Computed values

Within r²SCAN, Ni on the Mg site (Ni_Mg) in magnesia (overall spin moment 2 μB when the defect charge is 0, 1 μB when it is -1) is found to have a configuration coordinate displacement ΔQ for the 0/-1 transition of 1.36 amu^½ Å and a largest atomic displacement between the 0 and -1 charge states of 0.14 Å.
HCOOH on the (100) surface of iridium was studied in RPBE//rev-vdW-DF2 (remark: the same calculation in rev-vdW-DF2 missed its lab check), where its ΔE_ads (negative for stable adsorption) equals -0.20 eV and its reaction energy to form it from the gases H2O, CH4 and H2 equals 1.94 eV.
Zn on the Al site paired with Si on the Al site (Zn_Al–Si_Al) in alpha-aluminum oxide (space group R-3c, No. 167) (charge +1, C1 symmetry, atom: the defect's Si, with 6 O as neighbours) was studied in r²SCAN (remark: a nearby empty level may soften the modes too much), where its highest local vibrational mode (LVM) frequency with only this atom allowed to move equals 554 cm-1, its middle principal Einstein frequency of the atom with the rest of the lattice held fixed equals 521 cm-1 and its single-atom vibrational frequency in the softest direction with all other atoms frozen equals 496 cm-1.
An O atom (bonded to 1 Ga and 3 Zn; 3.34 Å from the defect) at an O vacancy (charge 0; the missing O was bonded to 1 Ga and 3 Zn; nearest metals Ga at 1.4 Å, Zn at 2.0 Å, Zn at 2.4 Å, Zn at 2.5 Å and Ga at 3.4 Å) in amorphous Ga-Zn mixed oxide with a molar Ga-to-Zn ratio of 1:2 was studied in HSE06 on r2SCAN geometries (remark: such values missed their lab check; a learned potential made the glass; includes a lasting rearrangement of the glass), where its ¹⁷O quadrupole coupling C_Q (eQV_zz/h) equals 2.72 MHz.
Within rev-vdW-DF2//r2SCAN+rVV10, the removal of one surface atom as NF3(g) on clean HfN(100) surface after uptake of 9.8 F atoms/nm² (surface unit cell of 0.81 nm²) (remark: not checked against measurements; a rebuilt layer, which a real surface needn't reach; an upper bound; r2SCAN+rVV10's magnetism here may be an artefact) is found to have a removal energy at the easiest site found, with any ligands taken from the surface of 16.64 eV.
fluorine incorporated in place of oxygen in an amorphous oxide of In, Ga and Zn in the atomic ratio 2:3:1 (at an O site with original bond lengths of 1.87 and 1.93 Å (Ga–O) and 2.18 Å (In–O), E_F at the CBM, relative to ½F2 and ½O2) was studied in HISS (remark: a learned potential made the glass; not checked against measurements; one site in one model), where its defect formation energy E^f[X^q] for q = -1 equals 1.39 eV.
W on the Mo site (W_Mo) in AlMo3 (space group Pm-3n, No. 223) (Δμ_i ≤ 0 and vacancy E_f ≥ 0 as the only bounds on the rich limits, no limits from other compounds) was studied in PBEsol on r2SCAN geometries (remark: not checked against measurements), where its W impurity formation energy in the Mo-rich limit, referenced to bulk W equals 0.22 eV and its W impurity formation energy in the Al-rich limit, referenced to bulk W equals -0.10 eV.
Within GGA-PBEsol, the band of the Mo-O stretch of O bonded to Mo and Zr (the lower in wavenumber of 2 such; one mode per cell) at the reacting site after the step MoO2Cl2 → MoO2Cl* + Cl* on bare monoclinic ZrO2(-111) (1.3 nm² cell) (remark: not checked against measurements; the product may have lower forms; rough, from few k-points) is found to have an infrared intensity per cell, sum of the two in-plane polarizations of 460 km/mol.
One impact of a neutral 50 eV Ar atom on F- and NH-containing amorphous Si3N4 after atomic rearrangement (incident at 55° from the normal, on a line that passes 0.90 Å from H 0.7 Å above the top and 0.89 Å from N at the top, slab at 0 K, depths below the host's highest atom, negative above it) was studied in r2SCAN molecular dynamics (remark: one trajectory, not a mean; a learned potential made the glass), where its E_kin of the slab at 213.7 fs equals 11.22 eV and its E_kin of the slab at 294.7 fs equals 7.88 eV.
Within LC-ωPBE-D3(BJ)/SMD//B3LYP-D4 with no outer waters and a literature proton hydration energy, the acid dissociation [Ba(C4H4O6)(H2O)6] ⇌ [Ba(C4H4O6)(OH)(H2O)5]⁻ + H⁺ in water (ligand, in any protonation state: L-tartrate) (remark: the same calculation in ωB97M-V/SMD missed its lab check; the method's mean absolute error on like measurements is 4.1 log units) is found to have a pK_a at 25 °C of 19.5.
Within r2SCAN on HSE06 geometries, W on the Hf site paired with Mg on the Hf site (W_Hf–Mg_Hf) in monoclinic hafnia (-2 charge state, S = 1, near-C1 symmetry) is found to have a combined contribution of all hafnium atoms to the net spin magnetisation of 0.09 electrons, a combined contribution of all magnesium atoms to the net spin magnetisation of 0.00 electrons, a combined contribution of all oxygen atoms to the net spin magnetisation of 0.45 electrons and a combined contribution of all tungsten atoms to the net spin magnetisation of 1.45 electrons.
Within HSE, interstitial F in a TiN(001)/m-HfO2(010)/TiN(001) stack with an excess of 7.5 O per nm² (embedded 2.4 Å in the electrode at interface 1, 9.4×10¹³ cm⁻²) (remark: one site in one model; the defect moves or rebonds away from this site; includes a wider rearrangement of the stack; only its sign was checked against measurements) is found to have a shift in electron barrier height (positive if the EWF increases) of 0.06 eV.
The band of the symmetric N-C stretch of CH3 bonded to N (the lower in wavenumber of 2 such; one mode per cell) at the reacting site after the step Hf(NMe2)4 → Hf(NMe2)3* + NMe2* on clean AlN(10-10) (0.9 nm² supercell) was studied in GGA-PBEsol (remark: the product may have lower forms), where its harmonic frequency ω equals 902 cm-1.
Se on the O site (Se_O) in PZO (space group Pbam, No. 55) (4f site, 2 × Zr at mean 2.05 Å) was studied in HSE (remark: an unsure finite-size correction; a lower state may be missing; the host's gap is unsure), where its (0/6+) transition level above the valence band equals 1.17 eV and its (0/6+) transition level below the conduction band equals 2.76 eV.
A B monovacancy paired with C on the B site (V_B–C_B) in zinc blende boron nitride (Q = -1, S = 1/2, point group ~Cs) was studied in DD-PBE0 on HSE06 geometries, where its combined contribution of all boron atoms to the net spin magnetisation equals -0.01 electrons, its combined contribution of all carbon atoms to the net spin magnetisation equals 0.00 electrons and its combined contribution of all nitrogen atoms to the net spin magnetisation equals 1.01 electrons.
Within r2SCAN+rVV10, the band of the C-C stretch of CH3 bonded to C (mixed with the C-C stretch of CH2 bonded to C and Si; one mode per cell) at the reacting site before the step O-H* + O-Si(nPr)Cl2* → (O)2Si(nPr)Cl* + HCl (earlier: Si(nPr)Cl3 binds at O-H and loses Cl as HCl) on a-SiO2 with 4.1 surface OH sites per nm² (1.5 nm² supercell) (remark: not checked against measurements; one small patch, and a learned potential made the glass) is found to have an integrated IR absorption intensity per cell, polarised along the surface normal of 0.3 km/mol.
Within ωB97M-V//r2SCAN+rVV10, the reaction In(SCH3)* + 2 F* → In vacancy + InF2(SCH3)(g) at a top In atom (originally bonded to 6 F) on InF3 (01-12) (surface unit cell of 1.17 nm²) (remark: not checked against measurements) is found to have a desorption energy (E_des) of the etch product of 4.67 eV.
Within HISS, Sc on Ga's site next to interstitial N in wurtzite GaN (space group P63mc) (net spin 1 μB at charge 0 and 0 μB at charge -1) (remark: this method missed its lab check) is found to have a (1-/0) acceptor level above the valence band of 2.85 eV and a (1-/0) acceptor level below the conduction band of 1.21 eV.
Within HSE06 on r2SCAN geometries, an O atom (bonded to 2 In and 2 Ga at 1.91 to 2.19 Å) in amorphous In-Ga mixed oxide with a molar In-to-Ga ratio of 1:5 (melt-quench model no. 6, without defects) (remark: such values missed their lab check; a learned potential made the glass) is found to have a ¹⁷O quadrupole coupling C_Q (eQV_zz/h) of 4.11 MHz.
the fourth transition state in the aqueous cleavage of the Si-O bond of SiF3-OZr(OH)3 (a cluster model of a silicate of Zr) by HF2⁻ (3 further explicit waters, etchant at 1 mol/L, associative path; at this point: Si-O breaks) was studied in B3LYP-D4/C-PCM, where its Si–O_LG distance (LG: leaving group) equals 3.149 Å and its imaginary frequency magnitude equals 77 cm-1.
Within HSE, interstitial O near the interface of amorphous ZrO2 on amorphous Al2O3 (0.9 Å into the amorphous Al2O3 from interface 1, bonded to 2 Al + 1 Zr at charge +2, bonded to 3 Al at charge -2) (remark: one site in one model; its depth differs with its charge) is found to have a net spin moment, q = -2 of 0.00 μ_B, a shortest interatomic distance from the O atom to a bonded neighbour, Al, charge state -2 of 1.776 Å and an intrinsic atomic orbital charge, O atom, q = -2 of -0.91 e.
Within r2SCAN+rVV10, a short-circuited Pt(110)/HfO2(100)/Pt(110) capacitor with a tetragonal (P42/nmc) film (8 cation planes thick, clamped to the polar phase's lattice, pseudocubic indices, fourfold axis in the plane along the polar phase's long axis, fcc Pt strained to fit the film, abrupt single-domain model, at the wider of its two interfaces) (remark: not checked against measurements; the electrode is strained by up to 6.2%; the film didn't stay uniform, so its phase and any polarization are only the starting ones; an electrode reconstructed; the film reconstructed here) is found to have an interlayer spacing between the last cation layer of the film and the first electrode layer of 2.67 Å, a rumpling of the electrode's first atomic plane of 0.76 Å, a Bader charge summed over the near half of the electrode, per interface area of -0.33 e/nm², an avg. Bader charge, outermost film O of -1.17 e and a maximum vertical offset Δz of the film's O from its outermost cations (positive toward the electrode) of 1.00 Å.
α-Ga2O3 (R-3c) with Sn on 3.12% of the Ga sites (1.3×10²¹ cm⁻³) (periodic array of neutral dopants, at the undoped r2SCAN lattice, no spin-orbit coupling) was studied in TASK on r2SCAN geometries (remark: not checked against measurements), where its dopant scattering strength for electrons 1.31 eV from the band edge at scattering vector 0.70 Å⁻¹, as rms matrix element times cell volume equals 110 eV Å³.
Within r2SCAN with HSE06 band edges, Nb on the Zn site (Nb_Zn) in ZnMgO2 (space group Pmc21, No. 26) (chemically ordered alloy) (remark: a further charge may be stable) is found to have a max. stable charge state q of 3 e and a lowest value of q among the stable charge states of 0.00 e.